We ran DFT-HSE06 on AlMg2Y3 (P4/mmm) (fixed Y3Ag2Al cell) and found that its mean density of states in a window of roughly ±0.2 eV centred on E_F is 0.704 states/eV per atom.
When Mg5SeTe4 (I-4m2) is calculated with PBEsol+D3(BJ), the electron band mass is 0.19 m_0.
When AlBNAs (R3m) is calculated with PET-OMAD-S (machine-learned potential), the arithmetic mean of the Voigt and Reuss shear moduli is 87.67 GPa, the aggregate Young's modulus Y (VRH) is 219.4 GPa, the elastic constant C11 is 297.8 GPa, the elastic constant C12 is 82.60 GPa, the elastic constant C13 is 63.37 GPa and the elastic constant C33 is 307.7 GPa.
When AlYMgGe2 (P3m1) is calculated with DFT-r2SCAN, the E_form is -0.59 eV/atom.
When PtTe (R3m) is calculated with r2SCAN+SOC, the mean density of states in a window of roughly ±0.2 eV centred on E_F is 0.441 states/eV per atom.
When ZnMgGeSe4 (I-4) is calculated with DFT-PBEsol, the elastic constant C33 is 51.95 GPa, the elastic constant C44 is 28.42 GPa, the frequency of the highest optical mode at Γ in the computed cell is 293.2 cm^-1, the Poisson's ratio from the Hill-averaged bulk and shear moduli is 0.270, the isotropic aggregate V_P is 3.718 km s⁻¹ and the transverse sound velocity v_t of the polycrystalline aggregate is 2.086 km s⁻¹.
When 3R-tantalum diselenide (at 6 GPa) is calculated with r2SCAN+D3(BJ), the mean density of states in a window of roughly ±0.2 eV centred on E_F is 0.728 states/eV per atom and the ⟨v_F⟩ is 3.047 10⁵ m/s.
When GaMg2Si (Amm2) (-0.75% strain applied along the [100] axis) is calculated with DFT-PBEsol (remark: without LO-TO splitting), the highest optical phonon frequency at Γ is 338 cm^-1.
When Ni2HfSi2 (I4/mmm) (-2% strain applied along the [001] axis) is calculated with DFT-PBEsol, the ρλ figure of merit for c-axis transport is 7.177 10⁻¹⁶ Ω m², the total energy per atom referenced to zero strain is 2.643 meV atom⁻¹ and the stress along the uniaxial loading direction (positive for tension) is -3.356 GPa.
When B3P2Sb (Imm2) (at 4 GPa) is calculated with DFT-HSE06, the calculated direct band gap is 1.407 eV.
When Pd4NiCoFe2P4 (I-42m) (strained +6.75% in shear between [100] and [001]) is calculated with WC, the mean density of states in a window of roughly ±0.4 eV centred on E_F is 0.384 states/eV per atom.
We ran DFT-PBEsol on pyrite-type platinum diantimonide (-1.5% biaxial strain parallel to (001)) and found that its calculated E_gap is 0.00 eV. In the lab, unstrained PtSb2 (Pa-3) shows a band gap of 0.1 eV.
When PbIn2I3Cl3 (P1) is calculated with TASK, the electron band mass is 0.98 m_0.
We ran vdW-DF-cx on YNiSi (P4/nmm) and found that its mean density of states in a window of roughly ±0.2 eV centred on E_F is 0.917 states/eV per atom.
We ran DFT-HSE06 on Sc6Ca2O (Fm-3m) and found that its E_form is -0.36 eV/atom.
When YLaO2F2 (P4mm) is calculated with SevenNet-l3i5+D3(BJ) (machine-learned potential), the cell volume per atom is 14.8 Å3/atom.